Simulation summary

MoTe2, sheet, two layers, turned 180°, Te over a hollow by HSEsol → valence band maximum below the vacuum level 5.30 eV
monoclinic S<sub>4</sub>Se<sub>4</sub>Sn<sub>2</sub>WZr (space group C2/m), superlattice with 1/1 periodicity by MS2 (remark: doubtful: it includes the strain energy of another functional's geometry) → ΔE<sub>f</sub> -0.65 eV/atom
tetragonal Li<sub>3</sub>PSe<sub>4</sub> (space group I-42m) by PBE → lattice parameter a 5.958 Å, lattice constant c 10.57 Å, mass per unit volume 3.252 g/cm3, average nearest-neighbor distance ⟨d<sub>NN</sub>⟩ 2.368 Å, mean Se–neighbor distance (4 nearest neighbors) 2.497 Å
hexagonal AlIn<sub>2</sub>MnO<sub>6</sub> (space group P-6m2), superlattice with 1/1 periodicity by PBEsol → mass per unit volume 6.017 g/cm3, average nearest-neighbor distance ⟨d<sub>NN</sub>⟩ 1.960 Å, lattice parameter a 3.315 Å, lattice constant c 11.82 Å, mean Mn–neighbor distance (5 nearest neighbors) 1.921 Å, mean Al–neighbor distance (5 nearest neighbors) 1.900 Å
Li4TeSeO6 (space group P1), 2 + 2 superlattice by HSE06@PBE → calculated bandgap 4.42 eV
SnS2, sheet by r²SCAN → valence band maximum below the vacuum level 7.06 eV
Ti4Ag2LiCu (space group P4mm), 1 + 1 superlattice by PBE → average DOS within approximately ±0.4 eV of the Fermi level 0.611 states/eV per atom
La2MnCoSi2 (space group P-4m2) by PBEsol → ΔE<sub>f</sub> -0.63 eV/atom
orthorhombic SSeZn<sub>2</sub> (space group Pmn2<sub>1</sub>) by SevenNet-l3i5 (machine-learned potential) → ΔE<sub>f</sub> -0.75 eV/atom
Sb2SeTe2, sheet, two layers, turned 180°, Te over Se by PBEsol+D3(BJ) (remark: doubtful) → valence band maximum below the vacuum level 5.21 eV
zinc-blende AlP by GFN1-xTB (tight binding) → V/N 21.5 A^3/atom
CoRuO3 (space group R3c) by PET-OMat-S (machine-learned potential) (remark: not the ground state) → Hill shear modulus 55.71 GPa, Young's modulus E in the Hill approximation 151.5 GPa, elastic constant C<sub>11</sub> 261.4 GPa, elastic constant C<sub>12</sub> 140.1 GPa, elastic constant C<sub>13</sub> 147.7 GPa, elastic constant C<sub>33</sub> 227.7 GPa
BrHf<sub>2</sub>IN<sub>2</sub>, free-standing 2D crystal by HSE06@PBE → calculated bandgap 1.94 eV
orthorhombic MnO<sub>4</sub>S (space group Cmcm) by LAK → net spin moment 0.83 μB per atom
trigonal SeTeZn<sub>2</sub> (space group P3m1) by PET-MAD-S 1.6 (machine-learned potential) → Hill shear modulus 25.95 GPa, Young's modulus E in the Hill approximation 66.85 GPa, elastic constant C<sub>11</sub> 88.07 GPa, elastic constant C<sub>12</sub> 36.36 GPa, elastic constant C<sub>13</sub> 29.49 GPa, elastic constant C<sub>33</sub> 106.8 GPa
Fe2Ni2Co (space group P4/m), 1 + 1 superlattice by MEAM (force field) → Hill shear modulus 77.55 GPa, Young's modulus E in the Hill approximation 205.4 GPa, Poisson's ratio from the Hill-averaged bulk and shear moduli 0.324, polycrystalline longitudinal elastic wave velocity v<sub>l</sub> 5.957 km s⁻¹, transverse wave speed c<sub>T</sub> in a polycrystalline solid 3.037 km s⁻¹, Debye temperature (elastic) 450.5 K
CdF2, sheet, two layers, parallel, F over a deeper F by LDA → valence band maximum below the vacuum level 9.13 eV
hexagonal ClFTi (space group P6<sub>3</sub>/mmc) by PBEsol → calculated bandgap 0.00 eV
AlGaIn2Sb4 (space group Pm), 1/1 superlattice by PET-OMAD-S (machine-learned potential) → V/N 31.7 A^3/atom
FeCo2Ni (space group P4/mmm) by MEAM (force field) → Hill shear modulus 89.59 GPa, Young's modulus E in the Hill approximation 235.9 GPa, elastic constant C<sub>11</sub> 298.6 GPa, elastic constant C<sub>12</sub> 146.6 GPa, elastic constant C<sub>13</sub> 187.1 GPa, elastic constant C<sub>33</sub> 293.0 GPa
monoclinic HfO<sub>8</sub>SnTiZr (space group P2), superlattice with 1/1 periodicity by SevenNet-l3i5+D3(BJ) (machine-learned potential) → ΔE<sub>f</sub> -2.89 eV/atom
MoS<sub>2</sub>, free-standing 2D crystal by WC → calculated lowest direct band-gap energy E<sub>dir</sub> 1.808 eV
tetragonal Ag<sub>2</sub>Cu<sub>4</sub>NiPt (space group P4/mmm), superlattice with 2/2 periodicity by PBE → average DOS within approximately ±0.4 eV of the Fermi level 0.408 states/eV per atom
rhombohedral Al<sub>2</sub>AsP (space group R3m), superlattice with 1/1 periodicity by LDA → V/N 21.4 A^3/atom